Computed values

r2SCAN+rVV10 run on YNiTiS5 in Pbam finished: crystallographic density Dx = 3.85 g cm⁻³, energy relative to competing phases = 127 meV per atom, cohesion energy = 5.05 eV per atom, density of states at the Fermi level = 0.21 per eV per atom
r2SCAN+rVV10 run on monoclinic Ni2Sb2Te5 in C2/m finished: crystallographic density Dx = 7.24 g cm⁻³, energy relative to competing phases = 82 meV per atom, cohesion energy = 3.23 eV per atom, density of states at the Fermi level = 0.53 per eV per atom
r2SCAN+rVV10 run on monoclinic NaSb in P2_1/c finished: crystallographic density Dx = 4.12 g cm⁻³, energy relative to competing phases = -30 meV per atom, cohesion energy = 2.40 eV per atom [experimental value: density 4.03 g/cm³ (monoclinic, calculated density)]
r2SCAN+U run on tetragonal FeCuBaO3 in I4/mmm finished: crystallographic density Dx = 5.95 g cm⁻³, energy relative to competing phases = 44 meV per atom
r2SCAN+rVV10 run on tetragonal AuKSe2 in P4/mbm finished: crystallographic density Dx = 6.09 g cm⁻³, energy relative to competing phases = -54 meV per atom, cohesion energy = 3.22 eV per atom
r2SCAN run on orthorhombic Fe2Se3 in Pmmn finished: crystallographic density Dx = 4.61 g cm⁻³, cohesion energy = 3.73 eV per atom
r2SCAN+rVV10 run on ZnAl2TaS6 in Pmc21 finished: crystallographic density Dx = 4.46 g cm⁻³, energy relative to competing phases = 25 meV per atom, cohesion energy = 4.79 eV per atom, density of states at the Fermi level = 0.07 per eV per atom
r2SCAN run on orthorhombic TaTiN3 in Ibca finished: crystallographic density Dx = 8.12 g cm⁻³, energy relative to competing phases = 45 meV per atom, cohesion energy = 6.83 eV per atom
r2SCAN+rVV10 run on RaRhCuH6 in C2/m finished: crystallographic density Dx = 5.98 g cm⁻³, energy relative to competing phases = -6 meV per atom, cohesion energy = 3.21 eV per atom
r2SCAN+U+rVV10 run on monoclinic Fe2O9S2 in C2/m finished: crystallographic density Dx = 3.56 g cm⁻³, energy relative to competing phases = 0 meV per atom
r2SCAN+rVV10 run on hexagonal Si2Se3 in P6_122 finished: crystallographic density Dx = 3.56 g cm⁻³, energy relative to competing phases = 23 meV per atom, cohesion energy = 3.98 eV per atom
r2SCAN run on orthorhombic Au2O3 in Immm, nonmagnetic calculation finished: crystallographic density Dx = 10.05 g cm⁻³, cohesion energy = 3.14 eV per atom [experimental value: Au2O3 (Fdd2): density 10.61 g/cm³]
r2SCAN run on AgNbO3 in C2/m finished: crystallographic density Dx = 5.80 g cm⁻³, cohesion energy = 5.66 eV per atom [experimental value: AgNbO3 (perovskite type): density 6.782 g/cm³ (X-ray cell volume)]
r2SCAN run on monoclinic Ti4YLa4N10 in C2/m finished: crystallographic density Dx = 5.77 g cm⁻³, energy relative to competing phases = 347 meV per atom, cohesion energy = 5.95 eV per atom, density of states at the Fermi level = 0.23 per eV per atom
r2SCAN run on orthorhombic Sn2AuCu5 in Pmm2 finished: crystallographic density Dx = 10.44 g cm⁻³, energy relative to competing phases = 61 meV per atom, cohesion energy = 3.66 eV per atom, density of states at the Fermi level = 0.24 per eV per atom
r2SCAN run on monoclinic CuBiBaF7 in P2_1/c finished: crystallographic density Dx = 5.61 g cm⁻³, energy relative to competing phases = 46 meV per atom, cohesion energy = 4.27 eV per atom
r2SCAN run on rhombohedral Sr5As2S2 in R-3m finished: crystallographic density Dx = 3.84 g cm⁻³, energy relative to competing phases = 111 meV per atom, cohesion energy = 4.02 eV per atom
r2SCAN run on KNaTiF6 in P63/mmc finished: crystallographic density Dx = 2.69 g cm⁻³, energy relative to competing phases = 151 meV per atom, cohesion energy = 4.67 eV per atom
r2SCAN run on rhombohedral CoNiO2 in R-3m finished: crystallographic density Dx = 6.73 g cm⁻³, energy relative to competing phases = 63 meV per atom, cohesion energy = 4.89 eV per atom
r2SCAN run on trigonal Ga2Mg5O8 in P-3m1, nonmagnetic calculation finished: crystallographic density Dx = 4.42 g cm⁻³, cohesion energy = 5.12 eV per atom
r2SCAN+U+rVV10 run on monoclinic TiBiO3 in Cc finished: crystallographic density Dx = 7.49 g cm⁻³, energy relative to competing phases = 65 meV per atom, density of states at the Fermi level = 0.03 per eV per atom
r2SCAN run on Ag2InAlO4 in Pbcn finished: crystallographic density Dx = 6.87 g cm⁻³
r2SCAN run on cubic SrF2 in Fm-3m finished: crystallographic density Dx = 4.30 g cm⁻³, energy relative to competing phases = -872 meV per atom, cohesion energy = 5.42 eV per atom [experimental value: density 4.24 g/cm³ (293 K), cohesive energy 5.28 eV per atom (heats of formation)]
r2SCAN+U run on Mo2O5 in Cccm finished: crystallographic density Dx = 3.29 g cm⁻³, energy relative to competing phases = 74 meV per atom